DFT results

Within r2SCAN+U, CrF₆Mo(101̄4) surface [R3̄] (F termination above F and CrMoF₂) is found to have a Δz of surface F (positive away from the slab center) of -0.19 angstrom.
A pair made of La on the Hf site and Lu on the Hf site in monoclinic HfO₂ was studied in HSE (remark: the host may rearrange around La_Hf–Lu_Hf(0)), where its binding energy (neutral pair from neutral constituents, energy cost of separating the pair) equals 0.96 eV.
CaCrCuS₃(101̄) surface [P2₁/m] (Ca termination above S) was studied in r²SCAN, where its surface formation energy equals 0.8 J/m².
Within r²SCAN, BaPd₅(101̄1) surface [P6/mmm] (a half-occupied layer of Pd termination above Pd and Pd and, on the other side, a half-occupied layer of Pd termination above BaPd₂) is found to have an averaged surface energy E_surf of 1.32 J/m² and a tensile surface stress averaged over both faces and all in-plane directions of 1.3 N/m.